[PBE] InGaAlSb3 (P3m1), (0001) biaxial strain, ε = +1.5%: (0001) out-of-plane strain = -0.756 %
[HSE06] SrAl2B2O7 (R32): calculated direct gap Eg,dir = 6.414 eV
[PBE] CaMg2Sb2 (P-3m1): a = 4.688 Å, c lattice constant = 7.584 Å, density = 3.822 g/cc, average nearest-neighbor distance ⟨dNN⟩ = 2.951 Å [observed: a = 4.66, c = 7.58 Å (Al2CaSi2 type, X-ray diffraction), density = 3.95 g/cm³ (Al2CaSi2 type, direct density measurement)]
[r²SCAN+D3(BJ)] ZnSiN2 (P-6m2): elastic stiffness coefficient c44 = 133.3 GPa, Poisson's ratio (Voigt–Reuss–Hill average) = 0.342, polycrystalline P-wave velocity = 7.911 km/s, S-wave velocity of the polycrystalline material = 3.874 km/s, ΘD (elastic) = 603.8 K
[SCAN] Bi2RuAlO6 (P4/mmm) (remark: doubtful): maximum site-projected spin moment = 0.000 μB
[r²SCAN] Al4PSb2As (Pmm2), at 8 GPa: average volume per atom = 23.0 Å³ per atom
[PBE] β-Si3N4, (0001) biaxial strain, ε = +2% (remark: doubtful): reciprocal of the direction-averaged inverse hole effective mass = 1.229 m_e, energy relative to the unstrained structure = 13.82 meV atom⁻¹
[PBEsol] Mo4SSeTe6, nanosheet, biaxially strained in plane by -3% (remark: doubtful): work function = 4.62 eV
[PBE] InAlB2N4 (Pm) (remark: doubtful): one-third of the trace of the high-frequency dielectric tensor = 6.173, static refractive index n(0) averaged over directions = 2.485
[PBE] PtIrGeSi (Pm): DOS near EF (about ±0.2 eV) = 0.153 states/eV per atom
[r²SCAN] Pb3Ti2SnO9 (P4/mmm), at 3 GPa: average volume per atom = 12.5 Å³ per atom
[PBEsol] ThAl (Cmcm), +3.6% uniaxial strain along [100] (remark: without LO-TO splitting): maximum zone-center phonon frequency (no LO-TO splitting) = 346 cm^-1